- NaCl-type scandium monoarsenide, XPS Sc 2p signal, reference: scandium, in space group 194: r2SCAN binding energy relative to the Fermi level 399.40 eV, XPS binding energy shift 1.10 eV, initial-state contribution to the binding energy shift 0.42 eV, screening contribution to the core-level shift 0.69 eV